Simulation summary

Task: estimate the r2SCAN+rVV10 result for a (10-11) slab of hexagonal AlZr3N2 (space group #194).
Answer: surface energy 2.09 J/m2